According to hybrid DFT (HSE06), the (001) face of NiSbTe (P213, No. 198) (6.3 Å film) (remark: doubtful: it includes the strain energy of another functional's geometry) has a γ_surf of 0.5 J/m^2.
At the hybrid DFT (HSE06) level, the (001) surface of NbCoGe (Pnma) (10.6 Å film) shows a calculated band gap of 0.0 eV.
At the DFT (r2SCAN) level, the (010) surface of InAlSe2 (C2/c) (12.1 Å film) shows an ionization potential (IP) of 5.8 eV.
At the BEEF-vdW level, a neutral Ir vacancy in Sc4IrNiCu2 (R-3m) (32-atom cell, from the pure elements) (remark: doubtful: it includes the strain energy of another functional's geometry) shows a formation energy E_f of 2.9 eV.
At the DFT (r2SCAN) level, the (100) face of SrCl4 (P-1, No. 2) (10.2 Å film) shows a CBM depth below vacuum of 4.8 eV.
At the DFT (PBEsol) level, a neutral Cu vacancy (site 2 of 3) in Cu5S4 (I-42m) (36-atom cell, Cu-rich) shows a formation energy E_f of 1.4 eV.
According to DFT-LDA, O substituting for N in AlBNP (Pmc21) (1 in 8) has a calculated largest spacing between adjacent energy levels near the Fermi level of 0.919 eV and a calculated energy gap between occupied and unoccupied states of 0.000 eV.
At the r²SCAN+D3(BJ)-ATM level, SbAsTe3 (Pnma, No. 62) shows a mean atomic volume of 32 Å3/atom.
According to LDA+U, Cd_Cu in Cu2BaO2 (I41/amd, No. 141) (1 in 12) (remark: doubtful: the moment doesn't fit the electron count, so bands are partly filled on this k-mesh) has a net magnetic moment of the simulation cell (spin only) of 0.836 μB and a maximum site-projected spin moment of 0.183 μB.
At the HSEsol+SOC level, Nb_Ta (site 5 of 5) in Ta5C2N3 (Cm, No. 8) (1 in 15) shows an electronic density of states near the Fermi level (within about 0.4 eV) of 0.382 states/eV per atom.
At the r²SCAN+D3(BJ) level, Ir2SnO6 (C2/m, No. 12) shows an average distance between Ir and its 6 nearest neighbours of 2.020 Å.
According to WC, the (110) surface of CdCN2 (I-42d) (6.9 Å film) has a calculated band gap of 2.7 eV.